Calculated properties

OH-terminated amorphous SiO₂ (4.1 OH nm⁻²), Si atom (in C3H8ClOSi; bonded to O, C and Cl, and to O of the surface) of the adsorbed product of the step O-Si(nPr)Cl2* + H2O → O-Si(nPr)Cl(OH)* + HCl (earlier: Si(nPr)Cl3 binds at O-H and loses Cl as HCl), θ = 0.69 nm⁻² / HSE06 ΔSCF on r2SCAN+rVV10 geometries (remark: not checked against measurements; one small patch, and a learned potential made the glass; the surface is metastable, as it has a lower form; the product may have lower forms) / core-level Si 2p3/2 binding-energy shift (relative to Si bonded to C and 3 Cl in gaseous Si(nPr)Cl3) -0.84 eV
hydroxylated (0001) surface of α-Al₂O₃ with a bridging OH density of 15.3 nm⁻², Si atom (bonded to 3 Cl and Si) of intact adsorbed Si2Cl6, θ = 0.73 nm⁻² / HSE06 ΔSCF on r2SCAN+rVV10 geometries (remark: not checked against measurements; partly dissociated, with a bond stretched by over 18%; a bond of the surface opens) / Si 2p3/2 core-electron binding energy shift (ΔCEBE) relative to Si bound to 3 Cl and Si in an isolated Si₂Cl₆ molecule -2.77 eV
H-terminated Si(111) (one H per top-layer Si atom), Si atom (in C3H9Si; bonded to 3 C, and to Si of the surface) of the adsorbed product of the step Si-H* + SiMe3(NMe2) → Si-SiMe3* + HNMe2, θ = 0.87 nm⁻² / PBEsol ΔSCF on r2SCAN+rVV10 geometries (remark: not checked against measurements; the product may have lower forms) / binding-energy shift ΔEB of the Si 2p3/2 level from that of Si bound to N and 3 C in gaseous (CH3)3SiN(CH3)2 -1.26 eV
β-Si3N4(0001) with 6.0 NH2 and 6.0 NH per nm², Si atom (in C5H15N2Si; bonded to 2 N and C, and to N of the surface) of the adsorbed product of the step N-H* + SiMe2(NMe2)2 → N-SiMe(NMe2)2* + CH4, coverage 0.67 per nm² / HSE06 ΔSCF on r2SCAN+rVV10 geometries (remark: not checked against measurements; the product may have lower forms) / ΔEb(Si 2p3/2) vs. gas-phase (CH3)2Si[N(CH3)2]2 (Si bonded to 2 N and 2 C) -0.93 eV
OH-terminated amorphous InGaZnO₄ (6.9 OH nm⁻²), Si atom (bonded to 2 N and 2 C) of intact adsorbed SiMe2(NMe2)2, θ = 0.86 nm⁻² / r2SCAN ΔSCF on r2SCAN+rVV10 geometries (remark: not checked against measurements; one small patch, and a learned potential made the glass; the surface is metastable, as it has a lower form; a bond of the surface opens) / ΔEb(Si 2p3/2) vs. gas-phase (CH3)2Si[N(CH3)2]2 (Si bonded to 2 N and 2 C) 0.14 eV / initial-state part of the Si 2p3/2 shift (relative to Si bonded to 2 N and 2 C in gaseous SiMe2(NMe2)2) 1.05 eV / final-state (screening) part of the Si 2p3/2 shift (relative to Si bonded to 2 N and 2 C in gaseous SiMe2(NMe2)2) -0.91 eV
bare RuAl(110) surface, Si atom (bonded to 2 H and 2 Cl) of intact adsorbed SiH2Cl2, θ = 1.00 nm⁻² / RPBE ΔSCF on r2SCAN+rVV10 geometries (remark: not checked against measurements; at best metastable, as a reacted form is lower) / Si 2p3/2 core-level shift (CLS) referenced to Si with 2 H and 2 Cl neighbors in the free SiH₂Cl₂ molecule, with the adsorbate-free substrate's work function added -1.82 eV
Ru(0001) surface with a 1/4 ML p(2×2) oxygen adlayer in hcp hollow sites, Si atom (in Br2Si; bonded to 2 Br, and to O and Ru of the surface) of reacted SiBr4 (split into Br2Si (on O and Ru) and 2 × Br (on Ru)), θ = 0.99 nm⁻² / RPBE ΔSCF on r2SCAN+rVV10 geometries (remark: not checked against measurements; other products may be lower) / Si 2p3/2 BE shift from Si with 4 bonded Br neighbors in SiBr₄ vapor (WF of the adsorbate-free surface added) -3.89 eV
clean m-HfO₂(1̄11), Si atom (bonded to 3 C and Cl) of intact adsorbed SiMe3Cl, θ = 0.76 nm⁻² / PBEsol ΔSCF on r2SCAN+rVV10 geometries (remark: not checked against measurements; at best metastable, as a reacted form is lower) / ΔEB(Si 2p3/2) relative to Si bound to one Cl and 3 C in gaseous (CH3)3SiCl -0.13 eV